{"formula": "Si", "case": "Sn(Si)–Hᵢ complex, charge -1, C3v symmetry, local vibrational mode: the highest of 2, mainly a stretch of Si-H", "xc": "PBEsol at r2SCAN's lattice", "remark": "rough, as the stretch pulls hard on its neighbours", "vibrational wavenumber in the harmonic approximation using a cell with 64 sites and a single k point [cm⁻¹]": 1255}
{"formula": "the second transition state in the aqueous oxidation of the Ge-Si bond of GeH2(OH)-SiH3 (a cluster model of SiGe) by peracetic acid", "case": "3 further explicit waters, etchant at 1 mol/L, multistep oxidation; at this point: Ge-O forms, Ge-Si breaks, O-O breaks and 2 H transfers", "xc": "ωB97M-V/SMD//B3LYP-D4", "Wiberg bond order (WBO) of the germanium–silicon bond to the leaving group": 0.71, "central Ge atomic charge (IAO) [e]": 0.52, "IAO atomic charge on the departing Si atom [e]": 0.71, "Wiberg bond index (WBI) for the incipient Ge–O bond": 0.16}
{"formula": "gaseous Ti(NEt2)⁻", "case": "triplet, anion of: (diethylamido)titanium", "xc": "ωB97X-D3(BJ)", "stockholder (Hirshfeld) charge on Ti [e]": -0.54, "Hirshfeld charge of the diethylamido group [e]": -0.45, "Hirshfeld spin population ρ_spin(Ti)": 1.96, "Hirshfeld spin on the diethylamide ligand": 0.04}
{"formula": "reaction 1/2 [RhCl(PF3)2]2(g) + 4/3 Al(CH3)3(g) → RhAl(s) + 1/3 AlCl3(g) + 2 PF3(g) + 4 CH3(g)", "xc": "rev-vdW-DF2", "remark": "this method missed its lab check, putting depositions too far uphill", "reaction energy (electronic) [eV]": 5.07, "reaction free energy at 200 °C with each gas at 1 bar [eV]": 1.55, "reaction free energy at 300 °C with each gas at 1 bar [eV]": 0.92, "reaction free energy at 400 °C with each gas at 1 bar [eV]": 0.30}
{"formula": "cubic Ir", "sg": "Fm3̄m, no. 225", "case": "freestanding 1.09-nm-thick (110)-oriented thin film, 8 atomic planes, ordered array of 9.5 Cl adatoms per nm² on the upper surface, at 300 K, current flow in the [11̄0] direction", "xc": "DFT (r2SCAN)", "remark": "not checked against measurements; magnetic here, unlike the bulk, perhaps spuriously; functionals differ widely on its moments; the adsorbed atoms are so close that they probably repel and overlap", "ballistic electrical conductance per unit transverse length [G₀/nm]": 19.3, "Sharvin conductance per unit area [×10¹⁵ S/m²]": 1.37, "bulk-normalized ballistic conductance per area": 0.683, "bulk-normalized conductivity (CRTA, same τ as bulk)": 0.498, "majority-spin ballistic conductance fraction G_maj/(G_maj + G_min) [%]": 55}
{"formula": "Mg substituting for Si at the (110) twin boundary in MnP-type NiSi", "case": "1.47 solute atoms per nm²", "xc": "RPBE", "remark": "not checked against measurements", "minimum E_seg with respect to an equivalent bulk NiSi site (negative if bound) [eV]": -0.38}
{"formula": "the reaction Ta((CH3)3CN)(N(CH3)2)3(g) → Ta(s) + CH3C(CH2)CH3(g) + 3 CH3NCH2(g) + 2 H2(g) + 1/2 N2(g)", "xc": "ωB97M-V with measured sublimation enthalpies", "remark": "this method missed its lab check", "reaction enthalpy ΔH at T = 298 K [eV]": 4.71}
{"formula": "excess hydrogen atom in a-Cu₅₀Zr₅₀", "case": "not ZPE-corrected, mean across cells", "xc": "RPBE on rescaled r2SCAN geometries", "remark": "the same calculation in r2SCAN missed its lab check on diffusion barriers; a learned potential made the glass", "incorporation energy per atom at the most stable site (H₂ gas reference) [eV]": -0.70}